Calculated properties

intermetallic SrCoZn6 (space group No. 123) by vdW-DF2 => net spin moment 0.09 μB/atom